Calculated properties

| formula | symmetry | case | functional | remark | result |
|---|---|---|---|---|---|
| the reaction Mo((CH3)3CN)2Cl2* + AlH2* → Mo((CH3)3CN)2Cl* + AlH2Cl* on Mo(110) | - | - | optB88-vdW//rev-vdW-DF2 | this method puts whole depositions too far uphill | ΔE of reaction with adsorbates at infinite separation 0.10 eV |
| low quartz (SiO$_{2}$) | - | Cu$_\text{Si}$ defect, charge 0, spin 3/2, about C2 symmetry, nucleus: Cu with 4 O at 1.78 to 1.79 Å, part of the defect and with the most spin | r2SCAN on HSE06 geometries | transition-metal guests' couplings missed their lab check; the orbital term is left out, and may be large | axial hyperfine parameter b of copper-63 (A∥ = a$_{iso}$ + 2b) 2.67 MHz |
| Cl-doped Rh Σ5 (310)[001] symmetric tilt grain boundary (fcc) | - | solute on the Rh site 1.3 Å away from the interface plane, boundary area of 0.91 nm² per solute atom | r²SCAN | this method missed its lab check; the solute relaxes over 1 Å off that site | E$_{seg}$ relative to a substitutional site in bulk Rh (negative if bound) -0.94 eV |
| amorphous indium zinc oxide with an atomic In:Zn ratio of 1:1 | - | O atom (bonded to 3 In and 1 Zn; 2.82 Å from the defect) at an O vacancy (charge +2; the missing O was bonded to 2 In and 1 Zn; nearest metals In at 2.1 Å, Zn at 2.2 Å, In at 2.3 Å, Zn at 2.9 Å and In at 2.9 Å) | r²SCAN | not checked against measurements; a learned potential made the glass; without the cell's charged background, about 0.2 eV higher per unit of positive charge; with the core hole its sign may differ | ΔE$_{B}$(O 1s, initial state) with respect to the pristine-film O average 0.68 eV; initial-state O 1s core-level binding energy shift relative to the same atom in the defect-free structure 0.21 eV |
| clean (100) surface of TiN | - | (dimethylamino)trimethylsilane adsorbed, A = 1.16 nm² per cell | r2SCAN+rVV10 | - | d$_{min}$(N_molecule–Ti_surface) 2.53 Å; maximum Si-N bond elongation upon adsorption 3 %; net Bader charge of the adsorbed molecule -0.07 e |
| perovskite SrHfO3 with 2 N for O and 1 O vacancy in 8 formula units | - | lowest arrangement found, stress-free, space group P1, pseudocubic axes a ≤ b ≤ c | LDA | the same calculation in PBEsol on the r2SCAN+rVV10 structure missed its lab check | optical dielectric constant along the a axis 4.55; relative permittivity at optical frequencies for E ∥ b 4.74; high-frequency dielectric constant along c 4.81 |
| N on O's site in amorphous In-Zn oxide (In:Zn = 2:1) | - | at an O site originally bonded to Zn at 2.07 Å, Zn at 2.10 Å, In at 2.17 Å, In at 2.32 Å, Fermi level at the conduction band minimum, against ½N2 and ½O2 | HSE06 | a learned potential made the glass; not checked against measurements, and a related check on crystals missed; a single hole may be bound too weakly; one site in one model | energy required to form the defect in charge state 0 4.73 eV |
| gas-phase reaction [Hf(OH)4]2 → 2 Hf(OH)4 | - | - | ωB97M-V//PBE0-D3(BJ) | not checked against measurements | ΔH$_{diss}$(298 K) 147.5 kJ/mol; reaction free energy at 298 K and 1 bar 78 kJ/mol; reaction free energy at 500 K and 1 bar 30 kJ/mol; reaction free energy at 700 K and 1 bar -17 kJ/mol |
| monoclinic HfO2 | P21/c | C on O's site next to C on O's site, charge +1, spin 1/2, on the O site with 3 Hf at a mean 2.08 Å and the O site with 3 Hf at a mean 2.08 Å, about C1 symmetry, nucleus: Hf with 6 O at 2.04 to 2.25 Å and 1 C at 2.33 Å, 3.25 Å from the atom with the most spin | r2SCAN on HSE06 geometries | - | Voronoi spin population of the atom 0.053 electrons |
| gaseous [Y(SH)3]2 | - | - | PBE0-D3(BJ) | - | dipole moment μ 0.57 D; E(HOMO) -7.39 eV; calculated E$_{LUMO}$ − E$_{HOMO}$ 4.78 eV; ZPE correction to the electronic energy 145.9 kJ/mol; entropy at 298 K and standard pressure 571 J/(mol K); wavenumber of the strongest IR-active mode in the harmonic approximation 325 cm⁻¹ |
| elementary step CH$_{3}$C* + * → CH$_{2}$C* + H* on CoSi$_{2}$(111) with Si termination | - | - | rev-vdW-DF2 | - | d(C–H) at the transition state for the bond being cleaved 1.61 Å; TS imaginary mode frequency with a frozen slab (absolute value) 1070 cm⁻¹; net Bader charge of the adsorbate at the transition state -1.15 e; ΔE$_{ZPE}$‡ for the forward reaction -0.16 eV |
| electron-induced heterolytic cleavage SbHF → SbH⁺ + F⁻ in the gas phase | - | - | B2GP-PLYP-D3(BJ)//ωB97X-D3(BJ) | not checked against measurements | 0 K thermochemical threshold energy 9.41 eV |